DFT results

rhombohedral YIn3N4 (R-3m, #166) | r²SCAN | formation energy from the elements: -0.33 eV atom⁻¹